First-principles data

formula; space group; observed; method; result
RbLiHfF6; Pnma, orthorhombic; -; r2SCAN; magnetic moment 0.00 μ_B/atom
IrAsTe; Pmn21, orthorhombic; -; r2SCAN; heat of formation -0.48 eV atom⁻¹
Ga2GeO5; C2/c, monoclinic; Ga2GeO5 (Pnnm): density = 4.98 g/cm³; r2SCAN; "mass density 6.39 g/cm3; decomposition energy (negative if stable) 67 meV/atom; cohesive energy (E_coh) 4.89 eV atom⁻¹"
YTc2Si2; I4/mmm, tetragonal; -; r2SCAN; "mass density 6.64 g/cm3; decomposition energy (negative if stable) 54 meV/atom; cohesive energy (E_coh) 5.85 eV atom⁻¹; density of states at the Fermi level 0.88 per eV per atom"